Calculated properties

| Formula | Symmetry | Case | Theory | Remark | Result |
|---|---|---|---|---|---|
| SiH(CH3)3 adsorbed on the bare (111) surface of Al | - | coverage 0.91 per nm², intact | r²SCAN+rVV10 | - | ΔΦ -0.66 eV |
| the second transition state in the aqueous oxidation of the Si-Ge bond of Si(GeH3)2(OH)-GeH3 (a cluster model of SiGe) by H2O2 with F⁻ | - | 3 further explicit waters, etchant at 1 mol/L, its parts already together, multistep oxidation; at this point: Ge-O forms, Si-Ge breaks, O-O breaks and H transfer | B3LYP-D4/C-PCM | - | Si–Ge(leaving group) distance 2.494 Å; imaginary frequency magnitude 515 cm⁻¹ |
| clean AlN(0001)-(2×2) surface with Al adatoms | - | reaction PH3(g) → PH2* + H* (dissociative adsorption; PH2 goes to the Al rest atom and H to the Al adatom) at an adatom and the nearest rest atom (bare Al and bare Al), 1.00 nm² cell | r²SCAN+rVV10 | its k-points omit Γ, so the gap may be too wide | energy of the slab's highest occupied state with respect to vacuum prior to reaction -4.51 eV; lowest unoccupied orbital energy of the unreacted slab on the vacuum scale -3.00 eV |
| initially bare rutile TiO2(110), after replacing 2.6 O per nm² by S | - | 1.15 nm² cell | r²SCAN+rVV10 | sensitive to the slab's thickness | E_VBM − E_vac for the upper half of the slab -6.80 eV; LUMO level of the upper half of the slab relative to vacuum -5.44 eV |
| Si–O bond cleavage in Si(OH)F2-OSiH3 (SiO2 cluster model) by acetic acid in aqueous solution | - | 3 further explicit waters, etchant at 1 mol/L, associative path | ωB97M-V/SMD//B3LYP-D4 | this method missed its lab check | electronic energy of the post-reaction complex with respect to the separated reactants -23.0 kJ mol⁻¹ |
| product complex of the gas-phase ligand exchange Ir(Me-amd)(CO)2 + Zn(C2H5)2 → Ir(C2H5)(CO)2 + Zn(Me-amd)(C2H5) | - | singlet; Me-amd: N,N'-dimethylacetamidinate | ωB97X-D3(BJ) | - | r_Ir–N (bond cleaved in the reaction) 2.09 Å; Mayer bond order of the Ir–N bond broken in the reaction 0.46; r_Zn–C (bond cleaved in the reaction) 2.92 Å; Mayer bond order of the Zn–C bond broken in the reaction 0.10; Ir–C separation for the bond created by the reaction 2.13 Å; Mayer bond index of the Ir-C bond that the reaction creates 0.79 |
| CH3CH(CH3)OH* → CH3CH(CH2)OH* + H* on Rh(111) with 2.5 Me-amd per nm² | - | 1.57 nm² cell, Me-amd: N,N'-dimethylacetamidinate | harmonic transition-state theory on optB88-vdW//rev-vdW-DF2 | the same calculation in rev-vdW-DF2 missed its lab check on clean surfaces' barriers; may be too fast, as any rise to the separated fragments isn't counted | log10 of the forward rate constant in s⁻¹ at 200 °C 4.0; log10 of the forward rate constant in s⁻¹ at 300 °C 5.4; log10 of the forward rate constant in s⁻¹ at 400 °C 6.4 |
| Ce-doped antipolar orthorhombic Pbca ZrO2 with 6.25% of the cation sites occupied by Ce | - | clamped to the polar phase's (001) plane at +2% biaxial strain, in its own lowest orientation, one quasi-random Zr30Ce2O64 cell | DFT-PBEsol | not checked against measurements | energy above the polar Pca2_1 film -12.0 meV per formula unit |
| initially bare tetragonal SrTiO3(001), TiO2-ended, after replacing 5.0 O per nm² by S | - | 1.21 nm² cell | r²SCAN+rVV10 | a rebuilt layer, which a real surface needn't reach; from a provisional projection | ICOHP_avg,before of retained Ti–O back bonds for surface Ti that ends up bonded to 1 added S -4.83 eV; avg. ICOHP (Ti–O back bonds, intact), after modification, surface Ti bound to 1 added S -5.22 eV |
| zinc-blende gallium phosphide | - | vacant P site (VP), net spin 1 μB at charge +2 and 0 μB at charge +1 | HISS + one-dimensional multiphonon theory with HSE06 coupling | one charge is never the lowest (negative U); such values missed their lab check badly, and real capture can be far faster | direct multiphonon hole capture cross-section at 300 K, charge state +1 1.4e-17 cm² |
| polar orthorhombic (Pca21) HfO2 with Mg on 6.25% of the cation sites and Nb on 12.5% of the cation sites | - | stress-free, one quasi-random Hf26Nb4Mg2O64 cell | DFT-PBEsol | not checked against measurements | a-axis lattice constant 5.217 Å; lattice constant b 4.991 Å; unit-cell edge c 5.027 Å |
| a-InGaO (In:Ga = 1:2) | - | In atom (with a share of the trapped electrons; neighbours O at 2.13, 2.14, 2.22 and 2.25 Å; H at 2.33 Å; nearest metal Ga at 2.62 Å; 1.63 Å from the defect) at an O vacancy holding one H (charge -1; as H on metal; the missing O was bonded to 2 In and 1 Ga; nearest metals In at 1.6 Å, Ga at 1.8 Å, In at 2.5 Å, Ga at 3.1 Å and Ga at 3.3 Å) | DFT-r2SCAN | not checked against measurements; a learned potential made the glass; metals trap two of the electrons, and in HSE06 such forms are almost never as stable as charge +1; without the cell's charged background, about 0.2 eV higher per unit of positive charge; with the core hole its sign may differ | initial-state indium 1s core-electron binding energy minus its mean value in the film without defects -0.12 eV; initial-state indium 1s core-electron binding energy minus that of the same atom without the defect 0.06 eV |
| hafnium oxide | Pca21, no. 29 | C–vacancy complex (CO–VO), charge +3, at a 3-fold site of O and a 4-fold site of O, C1 symmetry, local vibrational mode: the only one, mainly a stretch of O-C | PBEsol at r²SCAN's lattice | its lab check passed, but had no case like this | harmonic wavenumber 1068 cm⁻¹ |
| non-crystalline In2O3 | - | O atom (bonded to 3 In; 3.95 Å from the defect) at an O vacancy (charge +2; the missing O was bonded to 4 In; nearest metals In at 2.4 Å, In at 2.4 Å, In at 2.4 Å, In at 2.5 Å and In at 3.1 Å) | DFT-r2SCAN | not checked against measurements; a learned potential made the glass; without the cell's charged background, about 0.2 eV higher per unit of positive charge; with the core hole its sign may differ | initial-state oxygen 1s core-electron binding energy minus its mean value in the film without defects 0.41 eV; initial-state oxygen 1s core-electron binding energy minus that of the same atom without the defect 0.28 eV |
| adsorbate-free Co (0001) facet | - | C atom (bonded to 3 H, and to 2 Co of the surface) of intact adsorbed AlMe2Cl, coverage 1.19 per nm² | RPBE ΔSCF on r²SCAN+rVV10 geometries | not checked against measurements; partly dissociated, with a bond stretched by over 18%; at best metastable, as a reacted form is lower | ΔBE(C 1s) vs. C bonded to 3 H and Al in AlMe2Cl(g) (adsorbate-free surface work function added) -1.05 eV |
| amorphous In-Ga-Zn oxide (In:Ga:Zn = 1:1:2) | - | O atom (of a hydroxyl; neighbours Zn at 2.03 Å (which has 4 O), Zn at 2.11 Å (5 O), In at 2.18 Å (6 O); H at 0.983 Å; 0.98 Å from the defect) at interstitial H (charge +1; as a hydroxyl; nearest metals In at 2.5 Å, Zn at 2.5 Å, Zn at 2.5 Å, Ga at 2.9 Å and In at 3.2 Å) | r²SCAN with half a core hole | such values missed their lab check; a learned potential made the glass | O K-edge absorption onset shift relative to the same atom without the defect 2.29 eV; shift of the intensity-weighted mean energy of the O K-edge absorption vs. the same atom with the defect absent 1.04 eV |
| non-crystalline Ga2O3 | - | Ga atom (bonded to 5 O; 2.91 Å from the defect) at an O vacancy holding two H (charge +2; as one H on metal and a hydroxyl; the missing O was bonded to 3 Ga; nearest metals Ga at 1.9 Å, Ga at 2.3 Å, Ga at 2.5 Å, Ga at 2.7 Å and Ga at 2.9 Å) | LAK on r²SCAN geometries | such values missed their lab check; a learned potential made the glass | ⁷¹Ga quadrupolar coupling constant C_Q 16.3 MHz |
| a-GaZnO (Ga:Zn = 1:5) | - | Zn atom (with a share of the trapped electrons; neighbours O at 1.95, 2.10 and 2.12 Å; nearest metal Zn at 2.51 Å; 2.79 Å from the defect) at interstitial H (charge -1; as a hydroxyl; nearest metals Zn at 2.4 Å, Zn at 2.4 Å, Zn at 2.5 Å, Ga at 2.6 Å and Zn at 2.8 Å) | LAK on r²SCAN geometries | such values missed their lab check; a learned potential made the glass; metals trap two of the electrons, and in HSE06 such forms are almost never as stable as charge +1 | C_Q(⁶⁷Zn) 19.3 MHz; electric field gradient asymmetry parameter 0.44 |
| the reaction Ni(EtCp)2* → Ni(cyclo[C(CHCH3)CHCHCHCH])(EtCp)* + H* on Ni/Si-terminated NiSi(111) precovered with 2.6 H per nm² | - | 1.54 nm² cell | harmonic transition-state theory on RPBE//rev-vdW-DF2 | may be too fast, as any rise to the separated fragments isn't counted | log10 of the forward rate constant in s⁻¹ at 200 °C 5.5; log10 of the forward rate constant in s⁻¹ at 300 °C 7.0; log10 of the forward rate constant in s⁻¹ at 400 °C 8.0 |
| TiN(111)/o-Hf0.5Zr0.5O2/TiN(111) capacitor with 5.6 excess O atoms/nm² | - | Ti atom (bonded to 1 O at 1.92 Å and 4 N at 2.00 to 2.29 Å; bonded to the added N; in the electrode's outer plane that the polarization points away from) at interstitial N (1.4 Å outside the electrode's outer plane that the polarization points away from) in a stack | PBEsol ΔSCF on r²SCAN geometries | atoms' shifts narrowly missed their lab check; one small model of the interface; the oxide has a head-to-head domain wall; includes a wider rearrangement of the stack; atoms move off their sites | defect-induced shift in the Ti 2p binding energy of the same atom -0.18 eV; initial-state Ti 2p binding energy shift relative to the same atom in the defect-free structure -0.37 eV; final-state (screening) contribution to the Ti 2p binding energy shift relative to the same atom in the defect-free structure 0.19 eV |
| isolated Ru adatom at a close-packed step edge of Ni(100) | - | - | transition-state theory on r²SCAN+rVV10 with RPBE's prefactor | this method missed its lab check on barriers; the adatom is metastable, as it's lower once it enters or rearranges the surface; the prefactor is assumed, and may be tenfold off | interlayer mass-transport rate per path, exchange mechanism, downward, at 25 °C 1.0 s⁻¹; interlayer mass-transport rate per path, exchange mechanism, downward, at 100 °C 320 s⁻¹; interlayer mass-transport rate per path, exchange mechanism, downward, at 250 °C 230000 s⁻¹; interlayer mass-transport rate per path, exchange mechanism, downward, at 400 °C 8.8e+06 s⁻¹ |
| glassy Na2Si2O5 | - | one triplet O2 molecule, at one cell's lowest site, centred 2.32 Å from the nearest atom of the undisturbed glass, closest contact O to Na 2.45 Å | PBE0-D3(BJ) on r²SCAN+rVV10 geometries | not checked against measurements; a learned potential made the glass; the search can miss sites where the gas takes an electron or reacts | solution energy (relative to the free gas, negative if bound) 0.24 eV |
| cubic BAs | F-43m | Si on B's site next to interstitial H, charge 0, atom: Si with 1 H at 1.52 Å and 4 As at 2.27 to 2.43 Å, part of the defect | HSE06 ΔSCF on r²SCAN geometries | such values missed their lab check; one k-point can split like atoms by about 0.3 eV; the frozen core may make Si's shifts 10 to 20% too large | ΔEB(Si 2p) relative to Si_B (q = +1) -1.04 eV |
| non-crystalline InGaZnO4 formed by cooling at 270 kelvin per picosecond | - | In atom (neighbours O at 2.03, 2.07, 2.15, 2.22 and 2.27 Å; nearest metal Ga at 3.01 Å; 2.2 Å from the defect) at an O vacancy (charge +2; the missing O was bonded to 1 In, 1 Ga and 1 Zn; nearest metals Zn at 1.9 Å, In at 2.2 Å, Zn at 2.5 Å, Ga at 3.1 Å and Zn at 3.4 Å) | HSE06 on r²SCAN geometries | such values missed their lab check, which had only other elements; a learned potential made the glass; includes a lasting rearrangement of the glass; the sign means little, as η is near 1 | indium-115 quadrupolar coupling C_Q -289 MHz; electric field gradient asymmetry parameter 0.99 |